DFT results

Formula	Symmetry	Case	Functional	Remark	Electron affinity (EA) [eV]
double perovskite NiO6Sr2Te	No. 12	(20-1)-oriented surface, outermost layer a half layer of Ni, subsurface SrO2, from the bulk band edges	r2SCAN+U	-	2.4
orthorhombic GeO8Y4	No. 62	(100)-oriented surface, outermost layer 2 O, subsurface Y and Ge, from the bulk band edges	r²SCAN	-	2.0
rhabdophane-type NdO4P	-	(11-20)-oriented surface, outermost layer a half layer of O, subsurface a half layer of O, a half layer of Nd2P2, a half layer of O, 2 O, a half layer of O and NdP, from the bulk band edges	r²SCAN	4f levels left out	1.8
Sr4PtZr3O12	P-1	(001) surface, ending in Sr2O2 over 2 O, from the bulk band edges	r²SCAN	-	1.4
monoclinic In3RbS5	No. 10	(100)-oriented surface, outermost layer a half layer of S, subsurface S and InS, from the bulk band edges	HSE06	-	4.5
monoclinic AlCs3Te3	No. 14	(010)-oriented surface, outermost layer Cs, subsurface Te, from the bulk band edges	r2SCAN+rVV10	-	1.5
monoclinic MnO6Si2Zn	No. 15	(110)-oriented surface, outermost layer O, subsurface Mn, from the bulk band edges	r2SCAN+U	-	3.5
cubic AlF3	No. 221	(100)-oriented surface, outermost layer a half layer of F, subsurface AlF2, from the bulk band edges	HSE06	-	3.1
monoclinic CdMg2Se3	No. 9	(010)-oriented surface, outermost layer MgCdSe2, subsurface Mg2Se2, from the bulk band edges	HSE06	-	3.9
triclinic B2CeClO4	No. 2	(010)-oriented surface, outermost layer Cl, subsurface Ce, O and O, from the bulk band edges	r2SCAN+U	-	3.8
high-temperature Ge3Ru2	-	(001)-oriented surface, outermost layer a half layer of RuGe2, subsurface Ru, from the bulk band edges	HSE06	-	3.7
orthorhombic BaCu2Se4Sn	No. 40	(010)-oriented surface, outermost layer Se, subsurface Sn, from the bulk band edges	HSE06	-	4.3
monoclinic Ag2Al2STe3	No. 5	(001)-oriented surface, outermost layer Ag, subsurface Te, from the bulk band edges	HSE06	-	3.5
tetragonal O6V2W	No. 136	(110)-oriented surface, outermost layer 3 O, subsurface V4W2O6, from the bulk band edges	r2SCAN+U	-	5.1
hexagonal C3Ca3IrN3	No. 176	(11-20)-oriented surface, outermost layer N (out of CN), subsurface Ca (out of CaC), N, C (out of CaC), Ca, C (out of CN) and CaN, from the bulk band edges	HSE06	-	2.1
orthorhombic As2CaSrZn	No. 36	(010)-oriented surface, outermost layer Sr, subsurface As, from the bulk band edges	r2SCAN+rVV10	-	1.8
triclinic Br3RbTi	No. 2	(011)-oriented surface, outermost layer RbBr, subsurface 2 Br, from the bulk band edges	r2SCAN+U+rVV10	-	2.0
Al2CS	I-42d	(001) surface, ending in half a plane of Al over CS, from the bulk band edges	r²SCAN	-	3.4
hexagonal CCdFO3Rb	No. 187	(0001)-oriented surface, outermost layer CdCO3, subsurface RbF, from the bulk band edges	HSE06	-	3.5
urusovite AlAsCuO5	-	(10-2)-oriented surface, outermost layer O, subsurface O, from the bulk band edges	r²SCAN	-	5.4
tetragonal F6KNb	No. 132	(110)-oriented surface, outermost layer F, subsurface 2 F, from the bulk band edges	r²SCAN	-	3.7
cubic SSe3Zn4	No. 215	(110)-oriented surface, outermost layer Zn2Se2, subsurface Zn2SeS, from the bulk band edges	HSE06	-	3.8
Na3POS3	Cmc21	(100) surface, ending in Na over S, from the bulk band edges	HSE06	-	1.9
monoclinic P5Y	No. 11	(10-2)-oriented surface, outermost layer a half layer of P, subsurface YP2, from the bulk band edges	r²SCAN	-	5.4